[ωB97X-D3(BJ)] gas-phase reaction HfI4 + SiF(OH)(OSiH3)2 → Hf(OSiF(OSiH3)2)I3 + HI, second reactant: a molecular model of a silanol beside a fluoride; surface modeled: silica (remark: another of the model's groups binds in the highest saddle, which may lie too low): entropy change from separated reactants to the transition state on the singlet potential energy surface at 298 K and 1 bar = -221.1 J/(mol K), ZPE correction to the singlet barrier height measured from the isolated reactants = -8.6 kJ/mol
[RPBE//r2SCAN+rVV10] α-AlF3(01-12) at its sixfold site, ligand transfer F* + Hhfac → hfac* + HF, which hands hfac to a top Al atom (originally bonded to 6 F), 1.92 nm² cell (remark: not checked against measurements): E_ads of the reactant prior to reaction (more negative = stronger binding) = -0.32 eV, ΔEr from isolated reactants to desorbed products = 0.16 eV, ΔE_rxn (separated reactants → adsorbed products, before desorption) = -0.25 eV, desorption energy of the volatile product = 0.41 eV, reaction energy with the surface in its lowest-energy configuration found, separated reactants to separated products = 0.38 eV
[DFT (PBEsol)] Al3Ti (titanium trialuminide) (I4/mmm), Al_Ti–V_Ti defect complex, tetragonal D0_22-ordered, space group I4/mmm (No. 139) (remark: not checked against measurements): binding energy of the complex for Ti vacancy and Al on Ti's site (positive means attraction) = 0.10 eV
[DFT (r2SCAN)] low-density amorphous InGaZnO4 (5.53 g/cm³), O atom (bonded to 1 Ga and 2 Zn; 3.45 Å from the defect) at an O vacancy (charge 0; the missing O was bonded to 2 In and 1 Ga; nearest metals Ga at 1.2 Å, In at 1.8 Å, In at 2.6 Å, Ga at 3.3 Å and Zn at 3.6 Å) (remark: not checked against measurements; a learned potential made the glass; with the core hole its sign may differ): initial-state ΔBE(O 1s) vs. the O mean in the defect-free film = 0.47 eV, defect-induced initial-state shift in the O 1s binding energy of the same atom = 0.04 eV
[RPBE//rev-vdW-DF2] adlayer of MoCp on Mo(110), supercell area of 1.75 nm² (remark: not checked against measurements; lies above a mixture of thinner and denser layers in rev-vdW-DF2): ΔEf per adsorbate at 1.1 nm^-2 vs. Mo(s), CH4(g), H2(g), mean = 5.92 eV, ΔEf per adsorbate at 2.3 nm^-2 vs. Mo(s), CH4(g), H2(g), mean = 6.03 eV
[scalar-relativistic MP2] an isolated pair of neutral V and Au atoms, lowest electronic state found, relative to the separate atoms (remark: not checked against measurements): interaction energy ΔE_int at 1.4 Å = 22.63 eV, interaction energy ΔE_int at 1.6 Å = 8.289 eV, interaction energy ΔE_int at 1.8 Å = 1.861 eV, interaction energy ΔE_int at 2 Å = -1.029 eV, interaction energy ΔE_int at 2.2 Å = -2.300 eV
[r2SCAN+rVV10] amorphous SiO2 with one OH group per six Si atoms (Si36O75H6 model), reaction Si-OH + H2 → Si-H + H2O of one molecule with one Si-OH bond, one site selected for low TS energy, d(Si–O) = 1.62 Å, ∠Si–O–H = 118°, attacked Si with 4 O neighbors, leaving O with 1 H and 1 Si (remark: this method missed its lab check on reaction energies; the glass is a bond-switching model): Gibbs energy of reaction ΔrG (25 °C, by-product as a free gas, all partial pressures 1 bar) = 1.22 eV, Gibbs energy of reaction ΔrG (400 °C, by-product as a free gas, all partial pressures 1 bar) = 1.12 eV, Gibbs energy of reaction ΔrG (900 °C, by-product as a free gas, all partial pressures 1 bar) = 1.02 eV
[r2SCAN+rVV10] a free-standing (-111) film of 5 cation layers cut from monoclinic (P21/c) ZrO2, with 6 H2O taken up on each face per 44 Å² cell (remark: not checked against measurements; some molecules are loosely bound and turn easily; sensitive to the arrangement of H; the k-mesh can miss a band edge): ionisation potential averaged over the two faces = 6.29 eV, EA (average of both surfaces) = 2.04 eV, calculated band gap (counting any surface states) = 4.25 eV
[hybrid DFT (HSE06)] baddeleyite-type hafnium(IV) oxide, Ir_i, M_tot = 1 μ_B at q = +4, M_tot = 0 μ_B at q = +3 (remark: an unsure charge correction; such energies were too low in their lab check): vertical emission energy for radiative electron capture at charge state +4 = 4.06 eV
[RPBE-D3//r2SCAN+rVV10] HBr on Si(100)(2×1) with a single NH2 and a single H on each dimer, the NH2 groups aligned on one side of the row, coverage 0.85 per nm², reacted: split into Br (unbound) and H (on N), 1 Br-H bond opened (remark: not checked against measurements; other products may be lower): adsorption energy of the reacted state relative to the gas-phase molecule (negative if exothermic) = -0.99 eV
[PBE0-D3(BJ)//ωB97X-D3(BJ)] gas-phase dissociative electron attachment e⁻ + AlMe(SiH3) → Al(SiH3) + CH3⁻ (remark: not checked against measurements): thermochemical threshold Eth(0 K) = 2.25 eV
[ωB97X-D3(BJ)] gaseous PtF2⁻, doublet, anion of: platinum difluoride: Hirshfeld charge q(Pt) = -0.15 e, charge on each fluorine atom by Hirshfeld partitioning = -0.42 e, net Hirshfeld spin population at the Pt site = 0.84, Hirshfeld atomic spin population of each F = 0.08